Computed values

We ran DFT (r2SCAN) on MgGa2SiN4 (space group Pmm2) and found that its calculated band gap is 2.00 eV.

When C14H22CuN4 (space group P-1) (at 1 GPa) is calculated with M06-SX, the calculated band gap is 3.91 eV.

When Rh3ReAs4 (space group Pm) (+2% biaxial strain in (001), no Poisson relaxation) is calculated with MS-B86bl, the calculated band gap is 0.00 eV.

We ran MACE-MPA-0 (machine-learned potential) on Mg2PtO4 (space group Cmmm) and found that its shear modulus (Hill average) is 54.92 GPa, its Young's modulus (Hill average) is 141.1 GPa, its Poisson's ratio (Hill average) is 0.284, its longitudinal speed of sound in a polycrystal is 5.362 km/s, its transverse speed of sound in a polycrystal is 2.943 km/s and its elastic Debye temperature is 432.6 K.

We ran GFN1-xTB (tight binding) on 1T-NbSe2 ([0001]–[11-20] shear strain: +4.5%) and found that its density of states within about 0.2 eV of the Fermi level is 1.204 states/eV per atom, its mean Fermi velocity is 2.044 10⁵ m/s, its energy relative to the unstrained cell is 4.488 meV/atom and its shear stress is 1.825 GPa.

When Nb2CuAl3 (space group R-3m) is calculated with N12, the lowest optical phonon at the zone centre (negative if imaginary) is 159.0 cm⁻¹.

We ran vdW-DF3-opt1 on In2AlTeSe2 (space group Cm) and found that its calculated smallest direct gap is 0.691 eV.

When InBPSb (space group P3m1) is calculated with BEEF-vdW, the elastic Debye temperature is 341.6 K.

When In2Ga3P4As (space group Cm) (uniaxial strain ∥ [100]: +2%) is calculated with hybrid DFT (HSE06), the calculated smallest direct gap is 1.542 eV, the energy relative to the unstrained cell is 3.593 meV/atom and the uniaxial stress, positive in tension is 2.669 GPa.

We ran DFT-PBEsol on Li2HfZr3N6 (space group Cm) (at 6 GPa) and found that its volume is 11.1 Å³/atom.

We ran DFT (r2SCAN) on Ba2SrRhSe6 (space group Fm-3m) and found that its density is 5.221 g/cm³, its mean distance to the nearest neighbour is 2.746 Å, its lattice constant a is 10.61 Å and its mean distance from the Rh site to its 6 nearest neighbours is 2.441 Å.

We ran DFT (r2SCAN) on In2ScPd3 (space group P4/mmm) and found that its elastic constant C33 is 167.0 GPa, its elastic constant C44 is 53.32 GPa, its Poisson's ratio (Hill average) is 0.354, its longitudinal speed of sound in a polycrystal is 4.440 km/s, its transverse speed of sound in a polycrystal is 2.113 km/s and its elastic Debye temperature is 271.7 K.